Calculated properties

amorphous SiO2 with 4.1 OH per nm², C atom (in C2H5Ga; bonded to 3 H and C) of the adsorbed product of the step O-H* + O-GaEt2* → (O)2GaEt* + C2H6 (earlier: GaEt3 binds at O-H and loses Et as C2H6), coverage 0.69 per nm² | PBEsol ΔSCF on r2SCAN+rVV10 geometries (remark: its lab check passed, but had no case like this; one small patch, and a learned potential made the glass; the surface is metastable, as it has a lower form; the product may have lower forms) | C 1s core-level binding energy (CLBE, from the surface's pre-adsorption vacuum level, aligned to one measured peak): 290.48 eV